First-principles data

- W(100) without adsorbates, one impact of a neutral 15 eV He atom, incident along the normal, on a line that passes 1.08 Å from W at the top and 1.44 Å from W 1.5 Å below the top, slab at 0 K, at the moment of the greatest force on the projectile: RPBE on r2SCAN geometries (remark: not checked against measurements; one trajectory, not a mean) potential energy U, with U = 0 for the slab at rest and the projectile infinitely far away 12.27 eV
- freestanding (110)-oriented HfO2 thin film 8 cation layers thick, cut from the ferroelectric orthorhombic Pca2_1 phase, polar axis along c, 1 O per surface replaced by 2 Cl each, per 36 Å² cell: r2SCAN+rVV10 (remark: not checked against measurements) surface excess stress parallel to the cell edge of length 5.04 Å (positive values indicate tension) -1.80 N/m, surface stress σs perpendicular to the 5.04 Å cell vector (negative if compressive) 0.08 N/m, abs. shear surface stress (along the 5.04 Å cell axis) 0.01 N/m
- V_O near the interface of SiO2 and Si3N4, with SiO2 on top, 1.5 Å deep in the a-SiO2 layer measured from interface 1, bonded to 2 Si: r²SCAN (remark: one site in one model; one charge is only metastable; includes a wider rearrangement of the stack; the carrier is trapped on other atoms nearby; the same calculation in HSE06 missed its lab check) E(+1/0) − EV, with EV of amorphous Si3N4 -1.55 eV
- (0001) surface of β-Si3N4 bearing 6.0 NH2 and 6.0 NH per square nanometer, band of the umbrella of CH3 bonded to N (3 modes per cell) at the reacting site after the step N-H* + Hf(NEtMe)4 → N-Hf(NEtMe)3* + HNEtMe, in-plane cell area of 1.5 nm²: r2SCAN+rVV10 (remark: not checked against measurements; the product may have lower forms) IR intensity per cell from the dynamic dipole normal to the surface 0.6 km/mol
- tetragonal (P42/nmc) Hf0.5Zr0.5O2 with Sr on 6.25% of the cation sites and compensating vacancies on 3.12% of the O sites, clamped to the polar phase's (001) plane at 0% biaxial strain, in its own lowest orientation, one quasi-random Hf15Zr15Sr2O62 cell: r2SCAN+rVV10 (remark: the tetragonal cell is distorted, and is tetragonal only on average) Q_Bader(Sr), mean 1.60 e, Q_Bader(Hf), mean 2.72 e, Q_Bader(Zr), mean 2.69 e, Q_Bader(O), mean -1.36 e
- uncovered (110) face of molybdenum, W atom (in ClW; bonded to Cl, and to 4 Mo of the surface) of reacted WCl5 (split into ClW (on Mo) and 4 × Cl (on Mo)), adsorbed at a surface density of 0.89 × 10¹⁴ per cm²: PBEsol ΔSCF on r2SCAN+rVV10 geometries (remark: not checked against measurements; other products may be lower; less sure for a transition metal in a compound) W 4f7/2 binding energy shift relative to W bonded to 6 F in gas-phase WF6, with the work function of the adsorbate-free surface added -9.47 eV
- HF-induced Si–Si bond breaking in the water-solvated silicon model cluster SiH3-SiH3, 3 extra explicit H2O, [etchant] = 1 M, direct, adduct-free alternative to the lowest pathway found: r2SCAN-D4/SMD//B3LYP-D4 (remark: this method missed its lab check) Gibbs free energy of activation ΔG‡ at 25 °C for the greatest climb from the reactants or any previously reached minimum 108.0 kJ mol⁻¹
- gaseous RuCpH(CO)2⁺, doublet, cation of: dicarbonyl(cyclopentadienyl)hydridoruthenium: ωB97X-D3(BJ) length of the shortest bond between central Ru and ligand C 1.949 angstrom, longest centre–ligand distance r_max(Ru–C) 2.231 angstrom, center–ligand internuclear distance R(Ru–H) 1.570 angstrom, ∠C–Ru–C 99 °, carbon–ruthenium–cyclopentadienyl angle 131 °, C–Ru–H interatomic angle 80 °
- Ce-doped tetragonal Hf0.5Zr0.5O2 (P42/nmc) with 25% of the cation sites substituted, zero stress, one Hf12Zr12Ce8O64 special quasirandom structure (SQS): r2SCAN+rVV10 effective coordination of O atoms 3.4, average bond length lav of O 2.184 angstrom
- dissociation of Mo(CO)3* into Mo(CO)2* and CO* on Mo/N-terminated β-Mo2N(001): RPBE//rev-vdW-DF2 (remark: this method puts whole depositions too far uphill; the surface itself rearranges) energy of reaction with all species adsorbed separately -0.78 eV
- interstitial oxygen in low-density amorphous InGaZnO4 (4.75 g/cm³), at a site where it rests at charge 0 as a peroxide ion, with O bonded to Ga at 1.90 Å, Ga at 1.95 Å, and O bonded to Zn at 2.07 Å, In at 2.33 Å, Fermi level at the conduction band minimum, against ½O2: HISS (remark: a learned potential made the glass; not checked against measurements, and a related check on crystals missed; one site in one model) E_form, charge state 0 0.96 eV, E_form, charge state -2 -1.92 eV
- Zn(hfac) adsorbed on Cu(111), hfac: hexafluoroacetylacetonate: rev-vdW-DF2 nearest-neighbour Zn_ads–Cu_surf distance 2.48 angstrom, maximum Zn-O bond length within the adsorbate 2.00 angstrom, intra-adsorbate O–C bond length 1.27 angstrom, r_max(C–C), adsorbate-internal bonds 1.55 angstrom, intra-adsorbate C–F bond length 1.35 angstrom